First-principles data

- 4H-SiC (space group P63mc), Mn on Si's site, 4H polytype, quasi-cubic (k) Si site, charge +1, 2 unpaired electrons, no free-carrier scattering, 1e20 defects/cm³: PBEsol (partly with r2SCAN force constants) + T-matrix and Boltzmann transport (remark: the same calculation in r2SCAN missed its lab check on dopants that give free carriers; the defect's scattering is probably a little low; leaves out scattering by the defect's spin or reorientation; from a small supercell, whose images affect the defect strongly) average rate of phonon scattering by defects at 2 THz from bond-stiffness changes alone 0.11 ns⁻¹, average rate of phonon scattering by defects at 3 THz from bond-stiffness changes alone 0.55 ns⁻¹, average rate of phonon scattering by defects at 4 THz from bond-stiffness changes alone 1.7 ns⁻¹, average rate of phonon scattering by defects at 6 THz from bond-stiffness changes alone 9.4 ns⁻¹, average rate of phonon scattering by defects at 8 THz from bond-stiffness changes alone 68 ns⁻¹, average rate of phonon scattering by defects at 12 THz from bond-stiffness changes alone 48 ns⁻¹
- cubic carbon (C) (space group Fd$\bar{3}$m, No. 227), substitutional Er, defects of charge -1 at 1 × 10²⁰ cm⁻³, no scattering by free electrons or holes: PBEsol (partly with r2SCAN force constants) + T-matrix and Boltzmann transport (remark: the same calculation in r2SCAN missed its lab check on dopants that give free carriers; from a small supercell, whose images affect the defect strongly) average rate of phonon scattering by defects at 4 THz from bond-stiffness changes alone 9.7 ns⁻¹, average rate of phonon scattering by defects at 6 THz from bond-stiffness changes alone 280 ns⁻¹, average rate of phonon scattering by defects at 8 THz from bond-stiffness changes alone 470 ns⁻¹, average rate of phonon scattering by defects at 12 THz from bond-stiffness changes alone 100 ns⁻¹, average rate of phonon scattering by defects at 16 THz from bond-stiffness changes alone 180 ns⁻¹, average rate of phonon scattering by defects at 24 THz from bond-stiffness changes alone 130 ns⁻¹